First-principles data

With RPBE, we obtain for a single In adatom at an A step (with a square microfacet) of Al(111) an energy change for attachment to the step from the lower terrace, relative to the terrace site of -0.416 eV.
Calculations on a single Fe atom adsorbed at the B step edge (triangular microfacet) of Ir(111) with r2SCAN+rVV10 yield an energy change for attachment to the step from the lower terrace, relative to the terrace site of -0.843 eV.
Calculations on Bi adatom at a close-packed W(110) step with PBEsol yield an energy change for attachment to the step from the lower terrace, relative to the terrace site of -0.383 eV.
Calculations on a single Bi adatom at an A step (with a square microfacet) of Au(111) with PBEsol yield an energy change for attachment to the step from the lower terrace, relative to the terrace site of -0.862 eV.
With RPBE, we obtain for a single Bi adatom at a close-packed step of Cu(100) an energy change for attachment to the step from the lower terrace, relative to the terrace site of -0.251 eV.
With RPBE, we obtain for Al adatom at a close-packed Pt(100) step an energy change for attachment to the step from the lower terrace, relative to the terrace site of -0.151 eV.
Calculations on Fe adatom at a close-packed Mo(110) step with RPBE yield an energy change for attachment to the step from the lower terrace, relative to the terrace site of -0.466 eV.
With PBEsol, we obtain for Ni adatom at a close-packed V(110) step (remark: the adatom is metastable, as it's lower once it enters or rearranges the surface) an energy change for attachment to the step from the lower terrace, relative to the terrace site of -0.552 eV.